ordered In0.5Ga0.25Al0.25Te (I-42m) by r2SCAN+SOC (remark: doubtful: it includes the strain energy of another functional's geometry) → E_form -0.40 eV atom⁻¹
Zr4Co7Ge6 (Im-3m), Al substituting for Co (6-fold site), 1 in 14 by HSE → substitutional energy 1.49 eV
Al1 Pd1 Rh1 Zn1(110) surface (P4mm), 10.7 Å thin film by HSE → workfunction 4.77 eV
LaSb5O12 (R-3m), Sm substituting for La, 1 in 4 by GGA-PBEsol → substitutional energy 1.51 eV
Ca2 Ga1 Mg3 (R-3m), Si_Ga, with 12.5% silicon by r²SCAN → unit-cell edge length a 6.000 Å, unit cell dimension c 14.78 Å, average of the 6 shortest interatomic distances from the doping site 2.992 Å, change in average atomic volume -0.428 %
F8 Fe2 Mn1(101) surface (I-42m), 4.3 Å thin film by PBEsol+DMFT (remark: not the ground state) → largest paramagnetic-state d-shell local moment at long times 4.898 μ_B, largest instantaneous d-shell magnetic moment 4.908 μ_B
Sc2BiSbTe6 (Cm) by r2SCAN+rVV10 → theoretical band-gap energy 0.69 eV
Mg3CdZn4O8 (C2), In substituting for Zn (site 1 of 3), 1 in 8 by HSE → theoretical largest eigenvalue gap in the neighborhood of the Fermi level 2.761 eV, theoretical highest occupied to lowest unoccupied eigenvalue gap 0.000 eV